Zn diffusion along the coincidence interface of Ru(0001) with Si-terminated 3C-SiC(111) (matched at 4:3 surface cells, rotated by 30°, SiC strained by 1.4% and 1.4%) was studied in DFT (PBEsol) (remark: the same calculation in r2SCAN missed its lab check; an idealized interface), where its excess energy of Zn on a substitutional site over the most favorable Zn configuration there equals 0.00 eV, its energy of the Zn_Ru–v_Ru pair above the most favourable Zn configuration there equals 1.85 eV and its energy penalty for Zn as an interstitial or interstitialcy relative to its most stable state there equals 3.15 eV.